Calculated properties

Task: estimate the PBEsol+D3 result for Zn₃Mg₄O₇ in R3m, rhombohedral (P = 8 GPa).
Answer: reciprocal of the direction-averaged inverse hole effective mass 1.216 m_0

Task: estimate the PBEsol result for ordered Ga₀.₅Al₀.₅P₀.₇₅As₀.₂₅ in Pm, monoclinic (+3.6% strain along the [100] axis, no transverse cell relaxation).
Answer: reciprocal of the direction-averaged inverse hole effective mass 0.207 m_0, elastic strain energy 12.10 meV/atom and stress along the uniaxial loading direction (positive for tension) 5.144 GPa

Task: estimate the PBEsol result for ordered Mg₀.₂₅Cd₀.₇₅S₀.₅Se₀.₅ in Cm, monoclinic ((001) plane strained biaxially by -2%).
Answer: reciprocal of the direction-averaged inverse hole effective mass 0.268 m_0, elastic strain energy 4.263 meV/atom and mean biaxial stress (tension positive) -1.231 GPa

Q: What does PBEsol give for ordered CsSnCl₁.₅Br₁.₅ in Pmm2, orthorhombic (biaxially strained by +2.4% in the (001) plane, cell otherwise fixed)?
A: The reciprocal of the direction-averaged inverse hole effective mass is 0.105 m_0, the elastic strain energy is 5.545 meV/atom and the mean biaxial stress (tension positive) is 0.977 GPa.

Task: estimate the PBE result for ordered Cs₁.₅Rb₁.₅OBr in Fmmm, orthorhombic ((001) plane strained biaxially by -1.5%).
Answer: reciprocal of the direction-averaged inverse hole effective mass 0.881 m_0, elastic strain energy 2.219 meV/atom and mean biaxial stress (tension positive) -0.608 GPa

Q: What does LDA give for zinc-blende gallium monophosphide in F-43m, cubic (sheared by +4.5% between the [110] and [001] axes)?
A: The reciprocal of the direction-averaged inverse hole effective mass is 0.209 m_0.
In experiments on unstrained GaP (cubic, F-43m), the hole mass is 0.6 m_e.

Q: What does MS2 give for ilmenite-type magnesium metastannate in R-3, rhombohedral?
A: The reciprocal of the direction-averaged inverse hole effective mass is 1.783 m_0.

Task: estimate the PBEsol result for Zn2Al2O5 in P63/mmc (-3% biaxial strain in the (10-10) plane).
Answer: reciprocal of the direction-averaged inverse hole effective mass 1.735 m_0, elastic strain energy 16.22 meV/atom and mean biaxial stress (tension positive) -8.279 GPa

Q: What does vdW-DF-cx give for KNa₂S₃ in Amm2, orthorhombic (+2.25% strain along the [100] axis, no transverse cell relaxation)?
A: The reciprocal of the direction-averaged inverse hole effective mass is 1.422 m_0.

Q: What does LDA give for AlB₃N₄ in P-4m2, tetragonal ((110) plane strained biaxially by -3%)?
A: The reciprocal of the direction-averaged inverse hole effective mass is 0.823 m_0, the elastic strain energy is 27.75 meV/atom and the mean biaxial stress (tension positive) is -22.47 GPa.

Q: What does LDA give for NbK₃O₈ in I-42m, tetragonal (remark: doubtful)?
A: The reciprocal of the direction-averaged inverse hole effective mass is 3.950 m_0.

Q: What does SCAN give for ordered Hf₀.₂₅Ti₀.₇₅O₂ in P2, monoclinic?
A: The reciprocal of the direction-averaged inverse hole effective mass is 1.488 m_0.